Calculated properties

ZB GaAs, substitutional platinum on the gallium site (Pt(Ga)) / HSE06 / shortest Pt–As bond length, q = -2: 2.40 Å / off-center distance of the Pt dopant, charge state -2: 0.08 Å